Computed values

Task: estimate the rev-vdW-DF2 result for an ordered monolayer of the thiol C6H6S (R-SH → RS* + ½ H2, R = phenyl) on clean Ag(111) single-crystal surface (3.47 molecules per nm², 1 per cell) (remark: this kind of calculation missed its lab check; without the metal adatoms that real thiolates bind).
Answer: height of the monolayer's topmost atom above that of the uncoated surface, excluding hydrogen atoms 5.1 Å

Q: What does rev-vdW-DF2 give for an ordered monolayer of the phosphonic acid C6H2F5O3P (R-PO(OH)2 → RPO3H* + H*, R = pentafluorophenyl, H* on a surface anion) on adsorbate-free Cu2O(111) (3.23 molecules per nm², 2 per cell) (remark: this kind of calculation missed its lab check; a non-stoichiometric surface may be more stable; includes a rearrangement of the surface)?
A: The height of the monolayer's topmost atom above that of the uncoated surface, excluding hydrogen atoms is 7.1 Å.

Q: What does rev-vdW-DF2 give for an ordered monolayer of the alcohol C18H38O (R-OH → RO* + H*, R = octadecyl, H* on a surface anion) on pristine m-ZrO2(-111) (2.25 molecules per nm², 1 per cell) (remark: this kind of calculation missed its lab check)?
A: The height of the monolayer's topmost atom above that of the uncoated surface, excluding hydrogen atoms is 10.3 Å.

Task: estimate the rev-vdW-DF2 result for an ordered monolayer of the thiol C11H24OS (R-SH → RS* + H*, R = 11-hydroxyundecyl, H* on a surface anion) on pristine m-HfO2(-111) (2.29 molecules per nm², 1 per cell) (remark: this kind of calculation missed its lab check).
Answer: height of the monolayer's topmost atom above that of the uncoated surface, excluding hydrogen atoms 7.0 Å